DFT results

## Hofmann-type MOF Ni(aminopyrazine)[Pt(CN)4]
PBE-D4 results
SO2 binding strength: 74.9 kJ/mol
CO2 binding strength: 40.7 kJ/mol
pore limiting diameter: 3.9 Å
void fraction: 48.3 %